Calculated properties

Calculations on a C atom (bonded to H and 2 C, and to Si of the surface; C-C 1.48 Å, C-surface Si 1.91 Å) of adsorbed MgCp2 (with a ligand detached from its metal) on β-Si3N4 (0001) surface without adsorbates (surface coverage 0.67 nm⁻²) with r2SCAN on r2SCAN+rVV10 geometries (remark: the surface is metastable, as it has a lower form; partly dissociated, with a bond stretched by over 18%; at best metastable, as a reacted form is lower) yield a ground-state q_Bader(C) of -0.67 e, a Bader atomic charge q(C) in the core-hole final state, hole charge counted of -1.42 e and a change in adsorbate Bader electron population from the ground state to the core-hole state (overestimates electron transfer) of 0.23. With DFT (r2SCAN), we obtain for Ga incorporated on the In sublattice next to N incorporated on the O sublattice (Ga_In–N_O) in c-In2O3 (global-minimum configuration found for each charge state) (remark: the supercell may bias an open shell's anisotropy; not checked against measurements) a lowest eigenvalue of the elastic dipole tensor in charge state 0 (positive for lattice expansion) of -8.1 eV, a middle principal value of the elastic dipole tensor Pij at q = 0 (positive = expands the crystal) of -6.8 eV and a largest principal value of the elastic dipole tensor in charge state 0 (positive for lattice expansion) of -4.1 eV. With r2SCAN on HSE06 geometries, we obtain for Zn incorporated on the Ga sublattice next to a missing P atom (Zn_Ga–V_P) in zinc-blende GaP (F-43m) (charge +1, spin 1/2, about C3v symmetry, nucleus: Ga with 4 P at 2.36 to 2.39 Å, 3.7 Å from the atom with the most spin, mean of 3 alike) (remark: this charge is never the stable one; the isotropic part lacks core polarization; in a test radical the isotropic part was over 25% off the all-electron value) an isotropic hyperfine parameter a(⁶⁹Ga) of 22.1 MHz and an anisotropic part (A∥ − a_iso)/2 of the ⁶⁹Ga hyperfine interaction of 2.19 MHz. With hybrid DFT (HSE06), we obtain for substitutional N on an O site with added H near the amorphous HfO2/amorphous In2O3 interface (within non-crystalline In2O3, 0.6 Å from interface no. 1) (remark: one site in one model; includes a wider rearrangement of the stack; a lower state of another sort isn't counted; the passivant doesn't stay bonded at the defect; an unsure charge correction; its depth differs with its charge; not checked against measurements) a defect passivation energy, H2 molecule reference, mid-gap Fermi level of amorphous In2O3 (negative = energy released) of -2.14 eV. With DFT (r2SCAN), we obtain for substitutional Be next to substitutional S (Be_C–S_C) in diamond (C) (global-minimum configuration found for each charge state) a lowest eigenvalue of the elastic dipole tensor in charge state -1, with the Fermi level at the VBM (positive for lattice expansion) of 25.6 eV, an intermediate principal double-force moment of the defect (elastic dipole, positive = expansive), charge -1, Fermi level at the top of the valence band of 34.7 eV and a maximum eigenvalue of the elastic dipole tensor Pij for q = -1 and EF = E_VBM (positive = expansive) of 36.7 eV. With rev-vdW-DF2, we obtain for solid Fe(C7H9O)(C5H5) (C7H9O has SMILES CC(O)c1cc[cH-]c1) (I41cd phase, molecular solid, 8 formula units in each primitive cell) (remark: this method missed its lab check on differences between like compounds; this functional's sublimation energies depend on the pseudopotentials) an energy of sublimation in the static-lattice approximation of 113.4 kJ mol⁻¹, a heat of sublimation at 298 K (approximated as static energy − 2RT) of 108.5 kJ mol⁻¹, a static sublimation energy without molecular relaxation of 132.3 kJ mol⁻¹ and a ΔE_intra (crystal conformation → relaxed gas-phase conformation) of -18.9 kJ mol⁻¹. With a mean-field microkinetic model on RPBE//rev-vdW-DF2 (worse than guessing on published processes), we obtain for PtSi thermal ALD (Pt(CH2CHCH2)2 → SiHCl3 → H2 pulse sequence) on PtSi(011) (Si-terminated, b < a < c) (doses: 10 Pa for 2 s then 100 Pa for 10 s then 100 Pa for 10 s, with 5 s purges) (remark: this model missed its lab check; growth from the precursor alone may be false; the model has no sink for the precursor's carbon, so any that stays limits growth; saturation is unsure, as dense layers rebuild the surface; self-limited growth, off the film's composition) a net Si GPC at 400 °C of 0.036 atoms/nm². With r2SCAN+rVV10, we obtain for yttrium and niobium co-doped o-HfO2 (Pbcn), dopant contents 6.25% Y and 6.25% Nb of cation sites (polar-phase (001) in-plane lattice, ε∥ = 0%, this phase in its lowest-energy epitaxial orientation, single quasirandom Hf28Y2Nb2O64 supercell) (remark: not checked against measurements) a short lattice constant of the pseudocubic cell of 5.030 Å, a middle pseudocubic lattice parameter of 5.240 Å and a long-axis lattice parameter of the pseudocubic cell of 5.621 Å. With DFT (r2SCAN), we obtain for a Ga atom (bonded to 5 O at 1.88 to 2.06 Å) in amorphous ternary oxide containing indium and gallium in a mole ratio of 2 to 1 (quenched, defect-free, sample ID 4) (remark: such values missed their lab check; a learned potential made the glass) a NQCC C_Q for Ga-71 of -23.8 MHz and a ηQ of 0.42. With harmonic transition-state theory on RPBE//rev-vdW-DF2, we obtain for HCOOH* → CHOH* + O* on Mo(321) precovered with 10.8 F/nm² (slab cell with a surface area of 1.11 nm²) (remark: the reactant is unbound in this method, so this means little) a log10 of the rate constant of the forward reaction in s⁻¹ at 200 °C of 6.3, a log10 of the rate constant of the forward reaction in s⁻¹ at 300 °C of 7.3 and a log10 of the rate constant of the forward reaction in s⁻¹ at 400 °C of 8.0. Calculations on an O atom (bonded to 2 In and 1 Ga; 3.01 Å from the defect) at an O vacancy (charge 0; the missing O was bonded to 4 In; nearest metals In at 1.8 Å, In at 1.9 Å, In at 2.3 Å, In at 2.8 Å and Zn at 3.8 Å) in amorphous mixed oxide of indium, gallium and zinc in the atomic proportions 3:1:1 with DFT (r2SCAN) (remark: such values missed their lab check; a learned potential made the glass; the structure isn't a minimum in HSE06; includes a lasting rearrangement of the glass) yield a ¹⁷O C_Q of 5.14 MHz and a ηQ of 0.23. With harmonic transition-state theory on RPBE//rev-vdW-DF2, we obtain for the reaction Ni(iPr-dad)2* → Ni(iPr-dad)* + iPr-dad* on Ni/Si-terminated NiSi(111) precovered with 1.3 N(CH3)2 per nm² (1.54 nm² cell, iPr-dad: 1,4-diisopropyl-1,4-diazabutadiene) (remark: the barrier may be too high, as the path starts above the reactants' lowest state; DFT didn't follow the whole path; may be too fast, as any rise to the separated fragments isn't counted; the reactant is unbound in this method, so this means little) a log10 of the rate constant of the forward reaction in s⁻¹ at 200 °C of -5.6, a log10 of the rate constant of the forward reaction in s⁻¹ at 300 °C of -2.6 and a log10 of the rate constant of the forward reaction in s⁻¹ at 400 °C of -0.5. With CCSD(T)//ωB97X-D3(BJ), we obtain for the gas-phase proton-transfer reaction WCl5F + HF → WCl4F2 + HCl (remark: the same calculation in ωB97M-V missed its lab check on transition metals' reaction enthalpies) an enthalpy change of the reaction at 298 K of -28.1 kJ mol⁻¹. With HISS, we obtain for C incorporated on the O sublattice (C_O) in baddeleyite (ZrO2) (O site with Zr coordination number 3 and average bond distance 2.09 Å, supercell moment 1 μB for charge +1, 0 μB for charge 0, metastable atomic arrangement for charge 0) (remark: one charge is never the lowest (negative U); this method missed its lab check) an E(0/+) - E_VBM of 4.16 eV and an E_CBM - E(0/+) of 1.98 eV. With DD-RSH-CAM, we obtain for Ag on In's site in wurtzite InN (P63mc) (remark: this method missed its lab check) a max. stable charge state q of 2 e and a lower limit of the stable charge states of 0.00 e. Calculations on a Ga atom (with a share of the trapped electrons; neighbours O at 1.87, 1.89 and 1.90 Å; nearest metal Ga at 2.60 Å; 1.55 Å from the defect) at an O vacancy with one H 2.1 Å away (charge -1; as H on metal; the missing O was bonded to 1 In and 2 Ga; the metals nearest to the vacant site are Ga at 1.6 Å, Ga at 1.6 Å, In at 2.3 Å, Ga at 3.5 Å and Ga at 3.8 Å) in amorphous mixed oxide of indium, gallium and zinc in the atomic proportions 2:3:1 with LAK on r2SCAN geometries (remark: such values missed their lab check; a learned potential made the glass; metals trap two of the electrons, and in HSE06 such forms are almost never as stable as charge +1) yield a NQCC C_Q for Ga-71 of -8.6 MHz and a ηQ of 0.57.